Simulation summary

With HSE06 hybrid DFT, we obtain for Zr2TiNi4Sb4 (I-42m) a calculated largest eigenvalue gap in the neighborhood of the Fermi level of 0.707 eV and a calculated HOMO-LUMO energy gap ΔEHL of 0.707 eV.
With DFT (PBEsol), we obtain for the point defect Al_Si (site 1 of 4) in monoclinic TiSi₂C₃ (Cm, No. 8) (1 in 16) (remark: doubtful: the cell isn't fully relaxed) a net spin magnetic moment per cell of 0.999 Bohr magnetons and a highest spin moment of any atom of 0.162 Bohr magnetons.
Calculations on rhombohedral IrRh₂NiAl₄ (R-3m, No. 166) with HSE06 hybrid DFT yield a density of states within about 0.2 eV of the Fermi energy of 0.463 states/eV per atom.
With r2SCAN+SOC, we obtain for neutral antisite vanadium on the Mo sublattice (site 1 of 3) in tetragonal TaVMo₆ (P4/mmm, No. 123) (32-atom cell) a density of states within about 0.4 eV of the Fermi energy of 0.521 states/eV per atom.
With LAK, we obtain for trigonal ordered Ga₀.₂₅Al₀.₇₅As₀.₅Sb₀.₅ (P3m1, No. 156) an average electron effective mass of 0.09 m_0.
With PET-OMat-S (machine-learned potential), we obtain for PbSnS3 (Pnma) a cell volume per atom of 25.2 Å³/atom.
Calculations on a (100)-oriented tetragonal SmAu₂Si₂ surface (I4/mmm, No. 139) (4.3 Å film) with HSE06 hybrid DFT yield a calculated VBM–CBM gap of 0.00 eV.
With MACE-MPA-0 (machine-learned potential), we obtain for monoclinic NbIr₅ (P2/m, No. 10) a Hill-averaged shear modulus GH of 189.3 GPa, a polycrystalline Young's modulus (Hill) of 483.3 GPa, a ν (Hill average) of 0.276, a speed of sound (longitudinal, polycrystalline) of 5.613 km s⁻¹, a transverse sound velocity vt of the polycrystalline aggregate of 3.120 km s⁻¹ and an elastic-constant Debye temperature TD of 419.5 K.
With HSE06 hybrid DFT, we obtain for a two-dimensional crystal of rhombohedral neptunyl fluoride (NpO₂F₂) (R-3m, No. 166) (1 layer) an ionisation energy of 9.63 eV.
Calculations on MgYAuAg (F-43m) with SevenNet-0 (machine-learned potential) (remark: without LO-TO splitting) yield an ω_max(Γ) of 191 cm⁻¹.
With HSE06 hybrid DFT, we obtain for Zr2CoGa (P21/m) a density of states within about 0.2 eV of the Fermi energy of 0.497 states/eV per atom.
With DD-RSH-CAM, we obtain for Re substituting for Al in WAlO4 (C2/m) (1 in 8) (remark: doubtful: the cells may differ in a second way, such as a distortion that only some of them made, so their differences needn't come from the stated change) a calculated largest eigenvalue gap in the neighborhood of the Fermi level of 1.838 eV and a calculated HOMO-LUMO energy gap ΔEHL of 0.000 eV.
With r2SCAN meta-GGA, we obtain for a (110)-oriented tetragonal FeCo₂Ni surface (P4mm, No. 99) (5.2 Å film) a density of states within about 0.2 eV of the Fermi energy of 0.794 states/eV per atom, a spin polarisation of the electronic states near the Fermi level of -53.54 % and a highest spin moment of any atom of 3.093 Bohr magnetons.
With r2SCAN+SOC, we obtain for Sc3Zr (P4/mmm) a calculated VBM–CBM gap of 0.00 eV.
Calculations on monoclinic ordered Mg₀.₄Cd₀.₄Hg₀.₂S₀.₂Se₀.₈ (Pm, No. 6) with r2SCAN meta-GGA yield an average electron effective mass of 0.12 m_0.
Calculations on a (11-20)-oriented rhombohedral ordered In₀.₇₅Ga₀.₂₅P₀.₅Sb₀.₅ surface (R3m, No. 160) (4.3 Å film) with DFT-LDA yield a CBM depth below vacuum of 3.92 eV.
With r2SCAN meta-GGA, we obtain for La3Sb2S (P-3m1) a unit-cell edge length a of 4.491 Å, a unit-cell parameter c of 10.93 Å, a theoretical density of 6.022 g/cm3, an average nearest-neighbor distance of 3.141 Å and a shortest interatomic distance d_min of 3.060 Å.
Calculations on the point defect Rh_Y[0] (site 1 of 2) in orthorhombic MgY₃Ir₂RhZn₂ (Amm2, No. 38) (36-atom cell) with r2SCAN meta-GGA yield a density of states within about 0.4 eV of the Fermi energy of 0.441 states/eV per atom.
With HSE06 hybrid DFT, we obtain for orthorhombic NaCd₇O₈ (Fmmm, No. 69) (close pair) (remark: doubtful: it includes the strain energy of another functional's geometry) an energy change ΔE on forming the pair from isolated defects of 0.082 eV.
Calculations on a (001)-oriented orthorhombic Ti₃VC₃ surface (Cmcm, No. 63) (6.5 Å film) with HSE06 hybrid DFT yield a density of states within about 0.2 eV of the Fermi energy of 0.305 states/eV per atom.
Calculations on the (100) surface of SrAu2SnS4 (I222) (16.2 Å film) with HSE06 hybrid DFT yield a calculated minimum direct band gap of 2.013 eV.
Calculations on hexagonal Cd₃Y₃PtCu₂ (P-62m, No. 189) with r2SCAN meta-GGA yield a theoretical density of 8.009 g/cm3, an average nearest-neighbor distance of 2.834 Å, a unit-cell edge length a of 7.402 Å, a unit-cell parameter c of 4.047 Å and an average distance d_avg from Cd to the 12 nearest atoms of 3.124 Å.
Calculations on Zn substituting for Mg in Mg2MoPd9 (P4/mmm) (1 in 8) with HSEsol yield a density of states within about 0.4 eV of the Fermi energy of 0.458 states/eV per atom.
Calculations on a (10-10)-oriented hexagonal HfTiSi surface (P-62m, No. 189) (18.0 Å film) with r2SCAN meta-GGA yield a density of states within about 0.2 eV of the Fermi energy of 0.706 states/eV per atom.
Calculations on a (110)-oriented tetragonal HfWO₄ surface (I4₁md, No. 109) (9.6 Å film) with HSE06 hybrid DFT (remark: doubtful: it includes the strain energy of another functional's geometry) yield a γ_surf of 1.14 J/m^2.
Calculations on the point defect In_Ag in tetragonal SrAu₂Ag₂ (I4/mmm, No. 139) (1 in 10) with r2SCAN meta-GGA yield a unit-cell edge length a of 4.190 Å, a unit-cell parameter c of 13.01 Å, an average nearest-neighbor distance at the 8-coordinate dopant site of 2.904 Å and a relative change in mean atomic volume of 0.797 %.
Calculations on tetragonal MgY₂Cu₂ (P4/mbm, No. 127) with r2SCAN meta-GGA yield an enthalpy of formation of -0.25 eV/atom.
With DFT (PBEsol), we obtain for monoclinic VGe₂O₆ (C2/c, No. 15) a magnetic moment per atom of 0.11 μ_B/atom.
With HSEsol, we obtain for a (100)-oriented monoclinic V₉Ir surface (C2/m, No. 12) (12.0 Å film) a calculated VBM–CBM gap of 0.00 eV.
With PET-OMAD-S (machine-learned potential), we obtain for rhombohedral ordered Ta₀.₅Nb₀.₅C (R3m, No. 160) a C44 of 181.7 GPa, a ν (Hill average) of 0.241, a speed of sound (longitudinal, polycrystalline) of 6.971 km s⁻¹, a transverse sound velocity vt of the polycrystalline aggregate of 4.074 km s⁻¹ and an elastic-constant Debye temperature TD of 601.6 K.
Calculations on the point defect V_Sn[0] (site 2 of 2) in trigonal Sn₄PtS₁₀ (P-3m1, No. 164) (45-atom cell, from the pure elements) with r2SCAN meta-GGA (remark: doubtful: it includes the strain energy of another functional's geometry) yield a defect formation energy of 3.45 eV.
Calculations on V substituting for Sn in IrSn2 (Fm-3m) (1 in 16) with DFT (PBEsol) (remark: doubtful) yield a substitution energy of 0.16 eV.